Calculated properties

1. Sc$_6$TeO$_{12}$ in R$\bar{3}$, (10$\bar{1}$1) face, 11.8 Å thick: N12-SX electron affinity 2.35 eV
2. ordered InTe$_{0.5}$S$_{0.5}$, nanosheet: DFT-PBEsol (remark: doubtful) electron affinity 4.77 eV
3. CsBr, (10$\bar{1}$0) thin film, approx. thickness 13 Å, Rb instead of the outermost Cs: HSEsol electron affinity 0.92 eV
4. Y$_2$PtAs$_2$, (11$\bar{2}$0) thin film, ca. 8 Å thick, in the ordered crystal's own setting, outermost Pt sites occupied by Ni: hybrid DFT (HSE06) electron affinity 3.34 eV
5. SrReF$_6$ in Fm$\bar{3}$m, (001) face, 13.0 Å thick: HISS electron affinity 2.88 eV
6. FrYO$_2$ in P6$_3$/mmc, (11$\bar{2}$0) face, 5.3 Å thick: DFT (r2SCAN) electron affinity 1.04 eV
7. AuGaTe$_2$ in Ibam, nanosheet, 1-layer slab: TASK electron affinity 3.64 eV
8. CaC$_4$O$_4$ in I4$_1$/amd, (110) face, 7.3 Å thick: TASK electron affinity 2.95 eV